triclinic In₃AlAs₂Sb₂ (P1, No. 1), neutral As vacancy (next to 2 Al and 2 In), 32-atom cell, chemical potentials of the pure elements | HSE06 (remark: doubtful: it includes the strain energy of another functional's geometry) | formation energy: 3.40 eV
tetragonal MgTiPdIn (P4mm, No. 99), neutral Mg vacancy, 32-atom cell, chemical potentials of the pure elements | MACE-MPA-0 (machine-learned potential) | formation energy: 1.38 eV
trigonal SnPt₂SSe₅ (P3m1, No. 156), neutral Se vacancy (site 2 of 5), 36-atom cell, chemical potentials of the pure elements | SCAN+rVV10 (remark: doubtful: it includes the strain energy of another functional's geometry) | formation energy: 2.38 eV
tetragonal Al₇P₂As₅ (I4̄m2, No. 119), neutral P self-interstitial, 70-atom cell, chemical potentials of the pure elements | HSE06 | formation energy: 3.05 eV
trigonal BaPdSbO₆ (P312, No. 149), neutral Pd self-interstitial, 27-atom cell, chemical potentials of the pure elements | r2SCAN | formation energy: -2.60 eV
orthorhombic Ti₂Si₃ (Fmmm, No. 69), neutral Si vacancy (site 1 of 2), in the silicon-rich limit, using a cell of 30 atoms | HSE06 (remark: doubtful: it includes the strain energy of another functional's geometry) | formation energy: 2.07 eV
monoclinic Hf₂TiGeO₈ (P2, No. 3), neutral Ge-on-Hf antisite (site 2 of 2), 36-atom cell, chemical potentials of the pure elements | HSE06 (remark: doubtful: two programs disagree under PBEsol) | formation energy: 6.31 eV
Ca5CoO6 (C2/m), neutral H interstitial, 36-atom cell, from the pure elements | PBEsol | formation energy: 0.16 eV
cubic Ti₆PdAu (Pm3̄, No. 200), neutral Ti vacancy, 32-atom cell, chemical potentials of the pure elements | r2SCAN | formation energy: 2.43 eV
hexagonal La₂PdCuGe₂ (P6̄m2, No. 187), neutral Pd self-interstitial, 24-atom cell, chemical potentials of the pure elements | rev-vdW-DF2 (remark: doubtful: it includes the strain energy of another functional's geometry) | formation energy: 0.64 eV
trigonal MgHg₂Zn₅S₈ (P3m1, No. 156), neutral Hg vacancy (site 1 of 2), 48-atom cell, chemical potentials of the pure elements | r2SCAN | formation energy: 2.40 eV
orthorhombic InAlAsSb (Pmn2₁, No. 31), neutral In vacancy, 32-atom cell, chemical potentials of the pure elements | r2SCAN+D4 (remark: doubtful: it includes the strain energy of another functional's geometry) | formation energy: 3.81 eV